DFT results

Q: What does LAK give for KSrGeO3F (space group P-6m2)?
A: The mean electron effective mass is 0.52 electron masses.

Q: What does HSE06 hybrid DFT give for L-LiTa3O8?
A: The mean electron effective mass is 1.83 electron masses.

Q: What does r2SCAN meta-GGA give for Cs2 Cu1 K1 Rb2 Sb2 (space group R-3m, rhombohedral) (+2% biaxial strain parallel to (10-10))?
A: The mean electron effective mass is 0.22 electron masses.

Task: estimate the rMS-RPBEl result for C2H4Se2 (space group Pna21, orthorhombic).
Answer: mean electron effective mass 2.35 electron masses

Q: What does HSE06 hybrid DFT give for delafossite LaCuO2 (+3% biaxial strain parallel to (11-20))?
A: The mean electron effective mass is 0.75 electron masses.

Task: estimate the HSE06 hybrid DFT result for lanthanum yttrium scandium oxide (La2YScO6) (space group P-6m2, hexagonal).
Answer: mean electron effective mass 0.52 electron masses

Task: estimate the r2SCAN meta-GGA result for Zr3TiO8 (space group P-43m) (remark: doubtful).
Answer: mean electron effective mass 2.79 electron masses

Task: estimate the SCAN result for beryllium silver fluoride (BeAg2F4) (space group I-42m, tetragonal).
Answer: mean electron effective mass 0.57 electron masses

Q: What does vdW-DF-cx give for Ba1 Ca1 H1 N1 (space group P63mc, hexagonal) (uniaxial ε_[0001] = +2.4%, ε⊥ = 0)?
A: The mean electron effective mass is 3.00 electron masses.

Q: What does TASK give for Al1 Ga1 P2 Se4 Te4 (space group P1, triclinic) (uniaxial ε_[100] = +1%, ε⊥ = 0)?
A: The mean electron effective mass is 0.73 electron masses.

Task: estimate the r2SCAN meta-GGA result for Br4 I2 K2 Te1 (space group C2/m, monoclinic).
Answer: mean electron effective mass 0.60 electron masses

Task: estimate the r2SCAN+D4 result for tetragonal CHN (P = 4 GPa).
Answer: mean electron effective mass 1.09 electron masses

Task: estimate the r2SCAN meta-GGA result for Br5 Ga2 I1 K2 (space group P1, triclinic) (remark: doubtful).
Answer: mean electron effective mass 0.53 electron masses

Task: estimate the GGA-PBEsol result for Pb2 S1 Te1 (space group I-42d, tetragonal) (remark: doubtful).
Answer: mean electron effective mass 0.42 electron masses

Q: What does r2SCAN meta-GGA give for F4 K2 O2 Te1 (space group I4/m, tetragonal) (at the lattice parameters of Rb2TeO2F4)?
A: The mean electron effective mass is 0.93 electron masses.

Q: What does GGA-PBEsol give for Hg2TlAlCl4 (space group Cm) (remark: doubtful: the k-points may have missed a band edge, or a crossing of bands)?
A: The mean electron effective mass is 0.70 electron masses.

Task: estimate the HSE06 hybrid DFT result for Ag2HgSiS3Se (space group Cm).
Answer: mean electron effective mass 0.19 electron masses

Task: estimate the r2SCAN meta-GGA result for MgCdSSe (space group R3m).
Answer: mean electron effective mass 0.19 electron masses

Q: What does r2SCAN+D3(BJ) give for HfPtSnS6 (space group Cm)?
A: The mean electron effective mass is 1.11 electron masses.

Q: What does rVV10 give for C4H9NO3 (space group P212121, orthorhombic) (remark: doubtful)?
A: The mean electron effective mass is 7.51 electron masses.

Q: What does SCAN give for LaLiCdAs2 (space group P3m1) (-1.5% biaxial strain in the (0001) plane)?
A: The mean electron effective mass is 0.44 electron masses.

Task: estimate the PBEsol+D3(BJ) result for La2STeH2 (space group P-3m1) (+3% uniaxial strain along [1-100]).
Answer: mean electron effective mass 0.36 electron masses

Task: estimate the r2SCAN meta-GGA result for C7 Ge1 Si6 (space group Imm2, orthorhombic) (remark: doubtful).
Answer: mean electron effective mass 0.29 electron masses

Q: What does HSE06 hybrid DFT give for CdZn3S2Se2 (space group Cmm2) (on the lattice of PbZn3S2Se2)?
A: The mean electron effective mass is 0.15 electron masses.